Simulation summary

formula & space group & case & method & ionization potential [eV] \\
\hline
SrGe4O9 & P321 & (10-10)-oriented surface, outermost layer GeO (out of GeO2), subsurface O (out of GeO2) and O, from the bulk band edges & hybrid DFT (HSE06) & 9.16 \\
Sc3WO7 & C222_1 & (001)-oriented surface, outermost layer Sc2O3, subsurface 2 O, from the bulk band edges & hybrid DFT (HSE06) & 3.60 \\
BaMn2Bi2 & I4/mmm & (001)-oriented surface, outermost layer half a layer of Ba, subsurface Bi, from the bulk band edges & r²SCAN+rVV10 & 1.87 \\
NaMo6Cl13 & P-1 & (100)-oriented surface, outermost layer Na, subsurface Cl, from the bulk band edges & hybrid DFT (HSE06) & 7.03 \\
NaYO2 & C2/c & (001)-oriented surface, outermost layer O, subsurface NaY, from the bulk band edges & DFT (r2SCAN) & 4.90 \\
Ca2AlSbO6 & P2_1/c & (10-1)-oriented surface, outermost layer 2 O, subsurface O, from the bulk band edges & DFT (r2SCAN) & 6.86 \\
Ba2MgBi2 & Cmc2_1 & (010)-oriented surface, outermost layer Ba, subsurface Bi, from the bulk band edges & hybrid DFT (HSE06) & 3.07 \\
NaLa2OsO6 & P21/c & (11-3) surface, ending in O over 2 O, from the bulk band edges & DFT (r2SCAN) & 4.68 \\